First-principles data

Calculations on Cs₂NiTe₂ (cesium nickel telluride) (space group No. 58) with hybrid DFT (HSE06) yield a computed bandgap of 1.86 eV.
With DFT (r2SCAN), we obtain for intermetallic Pd₅Au₇ (space group No. 10) a density of 16.13 g/cm³, an E_coh per atom of 3.81 eV atom⁻¹ and a total density of states (TDOS) at E_F of 0.304 per eV per atom.
With DFT (r2SCAN), we obtain for Ta2O3F3 (space group I213) a √⟨v_F²⟩ of 3.74 10⁵ m/s.
In experiments on CaNbO2N (perovskite, Pnma), the band gap is 2.0 eV. Calculations on CaNbO2N (space group Pmc21) with hybrid DFT (HSE06) yield a computed bandgap of 2.79 eV.